DFT results

* FeMg₂LaH₈ (space group P3̄m1): DFT-r2SCAN formation enthalpy -0.41 eV/atom
* divanadium nitride (space group Pnma): DFT-r2SCAN formation enthalpy -1.06 eV/atom [measured: V2N (P-31m): formation enthalpy -264.5 kJ/mol (298 K)]
* ZrCuCsSe₃ (space group Cmcm): DFT-PBE formation enthalpy -1.15 eV/atom
* TiMnLiBr₆ (space group C2): r2SCAN+U+rVV10 formation enthalpy -1.45 eV/atom
* Pt₂IrHf (space group Cmcm): DFT-r2SCAN formation enthalpy -1.01 eV/atom
* La₃CaSb₂Te₃ (space group P6₃/mcm): DFT-PBE formation enthalpy -1.36 eV/atom
* Ga₂In₄AuPd₂ (space group C2/m): DFT-r2SCAN formation enthalpy -0.38 eV/atom
* NaBiMgIrO6 (space group R3): DFT-r2SCAN formation enthalpy -1.49 eV/atom
* strontium iron tungstate (space group P1): r2SCAN+U formation enthalpy -2.60 eV/atom
* NbCuF₆ (space group R3̄): B3LYP formation enthalpy -2.92 eV/atom
* Pd₂As (space group P6₃/mmc): DFT-r2SCAN formation enthalpy -0.22 eV/atom
* chromium(III) bromide (space group Pm3̄m): r2SCAN+U formation enthalpy -0.60 eV/atom [measured: CrBr3 (R-3): formation enthalpy -432.6 kJ/mol (298.15 K)]
* Ac₂Ba₃Sb₂Se₃ (space group R3m): r2SCAN+rVV10 formation enthalpy -1.99 eV/atom
* Ti₄AlN₃ MAX phase: DFT-PBE formation enthalpy -1.47 eV/atom
* K2InAlS4 (space group I-4): r2SCAN+rVV10 formation enthalpy -1.30 eV/atom
* perovskite CoNaF₃: DFT-r2SCAN formation enthalpy -2.56 eV/atom
* YCa₂N₂ (space group R3̄m): DFT-r2SCAN formation enthalpy -1.30 eV/atom
* Ba₂OI₂ (space group Ibam): DFT-PBE formation enthalpy -2.23 eV/atom
* Li₅B₆C₆ (space group P3̄1m): DFT-PBE formation enthalpy -0.29 eV/atom
* VMnO₄ (space group P4̄2₁m): DFT-r2SCAN formation enthalpy -2.33 eV/atom
* Mn₃Na₂I₈ (space group R3̄m): r2SCAN+U formation enthalpy -1.02 eV/atom
* SrCa2Se2S (space group I4mm): vdW-DF-cx formation enthalpy -2.14 eV/atom
* Tl(PF6)Ar2 (space group P4/mbm): DFT-r2SCAN formation enthalpy -2.15 eV/atom
* ZnLaGe (space group P6₃/mmc): DFT-r2SCAN formation enthalpy -0.79 eV/atom
* Be₄CsP₃ (space group P4/mmm): DFT-r2SCAN formation enthalpy -0.46 eV/atom
* NaIn4Br5 (space group Pmma): r2SCAN+rVV10 formation enthalpy -0.94 eV/atom
* LaBa₂SbO₆ (space group R3̄): DFT-r2SCAN formation enthalpy -2.87 eV/atom
* zinc telluride (space group F4̄3m): HSEsol formation enthalpy -0.58 eV/atom [measured: formation enthalpy -28.5 kcal/mol (298 K)]
* Ra₂Fr₃SbBr₄ (space group P3̄m1): r2SCAN+rVV10 formation enthalpy -1.80 eV/atom
* Li₃KS₂ (space group P3̄m1): r2SCAN+rVV10 formation enthalpy -1.43 eV/atom
* Fe₂Cs₃S₄ (space group P2/m): DFT-r2SCAN formation enthalpy -1.11 eV/atom
* ScCo2C2 (space group P-3m1): DFT-r2SCAN formation enthalpy -0.23 eV/atom